DFT results

## GaAs (F-43m), As vacancy at the Ga-core 90° Shockley partial, Burgers vector 1/6⟨112⟩, line along ⟨110⟩, glide plane (111), core structure: glide set, with the double-period reconstruction, one defect per 16.0 Å of line
HSE06 on r²SCAN geometries results
remark: the same calculation in r2SCAN missed its lab check in Si; includes the potential of a charged line, which depends on the cell
defect–dislocation binding energy for q = +1, positive for attraction: 1.68 eV
defect–dislocation binding energy for q = -1, positive for attraction: 1.27 eV

## Mo (Im-3m), substitutional Bi (Mo site) at the 1/2⟨111⟩ dislocation of edge character, slip vector 1/2⟨111⟩ on (110), line sense along ⟨112⟩, one defect per 7.7 Å of dislocation length
RPBE on PBEsol geometries results
remark: the same calculation in r2SCAN missed its lab check in other metals
Eb to the dislocation, positive if attractive: 1.79 eV

## Si (Fd-3m), substitutional V on the Si site at the 90° Shockley partial dislocation, Burgers vector 1/6⟨112⟩, line along ⟨110⟩, glide plane (111), core structure: glide set, with the double-period reconstruction, one defect per 15.4 Å of line
r²SCAN results
remark: this method missed its lab check
defect–dislocation binding energy at EF = EV + 0.07 eV, positive for attraction: 1.04 eV
defect–dislocation binding energy at EF = EV + 0.59 eV, positive for attraction: 0.93 eV

## Ru (P6_3/mmc), Zn_Ru at a basal <a>-type edge dislocation, Burgers vector b = 1/3⟨11-20⟩, dislocation line ∥ ⟨1-100⟩, glide plane (0001), defect spacing along the line 9.3 Å
RPBE on PBEsol geometries results
remark: the same calculation in r2SCAN missed its lab check in other metals
Eb to the dislocation, positive if attractive: 1.09 eV

## Ge (Fd-3m), substitutional As on the Ge site at the 30° Shockley partial dislocation, Burgers vector 1/6⟨112⟩, line along ⟨110⟩, glide plane (111), core structure: glide set, with its core atoms paired along the line, one defect per 16.1 Å of line
HSE06 on r²SCAN geometries results
remark: the same calculation in r2SCAN missed its lab check in Si; an electronic state is unsure
defect–dislocation binding energy for q = +1, positive for attraction: 0.18 eV

## Cu (Fm-3m), silver replacing copper at the 60-degree (1/2)⟨110⟩ dislocation, slip vector 1/2⟨110⟩ on (111), line sense along ⟨110⟩, one defect per 7.6 Å of dislocation length
r²SCAN on PBEsol geometries results
remark: this method missed its lab check
Eb to the dislocation, positive if attractive: 0.29 eV

## W (Im-3m), Zr on W's site at the 1/2⟨111⟩ screw dislocation, Burgers vector 1/2⟨111⟩, line along ⟨111⟩, one defect per 8.2 Å of line
PBEsol results
remark: the same calculation in r2SCAN missed its lab check
Eb to the dislocation, positive if attractive: 0.12 eV

## Ir (Fm-3m), rhenium replacing iridium at the 60-degree (1/2)⟨110⟩ dislocation, slip vector 1/2⟨110⟩ on (111), line sense along ⟨110⟩, one defect per 8.1 Å of dislocation length
PBEsol results
remark: the same calculation in r2SCAN missed its lab check in other metals
Eb to the dislocation, positive if attractive: 0.15 eV

## GaN (P6_3mc), Li_i at a pure-edge threading dislocation with b = 1/3⟨11-20⟩, Burgers vector 1/3⟨11-20⟩, line along [0001], glide plane (1-100), core structure: 5/7 ring, one defect per 10.4 Å of line
HSE06 on r²SCAN geometries results
remark: the same calculation in r2SCAN missed its lab check in Si
defect–dislocation binding energy for q = +1, positive for attraction: 1.79 eV

## SiC (P6_3mc), indium on the silicon sublattice at the Si core of a basal 30° Shockley partial, 4H polytype, Burgers vector 1/3⟨1-100⟩, line along ⟨11-20⟩, glide plane (0001), core structure: glide set, with its core atoms paired along the line, one defect per 12.3 Å of line
HSE06 on r²SCAN geometries results
remark: the same calculation in r2SCAN missed its lab check in Si
defect–dislocation binding energy for q = -1, positive for attraction: 0.74 eV

## Pt (Fm-3m), titanium replacing platinum at the 60-degree (1/2)⟨110⟩ dislocation, slip vector 1/2⟨110⟩ on (111), line sense along ⟨110⟩, one defect per 8.3 Å of dislocation length
RPBE on PBEsol geometries results
remark: the same calculation in r2SCAN missed its lab check in other metals; only the best place tried, as it's hardly bound or is repelled
Eb to the dislocation, positive if attractive: -0.02 eV

## C (Fd-3m), substitutional B on the C site at the Lomer dislocation core, Burgers vector 1/2⟨110⟩, line along ⟨110⟩, glide plane (001), core structure: 5/7 ring, one defect per 10.1 Å of line
r²SCAN results
remark: this method missed its lab check in Si; the crystal between the cell's cores is strongly sheared
defect–dislocation binding energy at EF = EV + 0.05 eV, positive for attraction: 1.56 eV
defect–dislocation binding energy at EF = EV + 3.5 eV, positive for attraction: 1.56 eV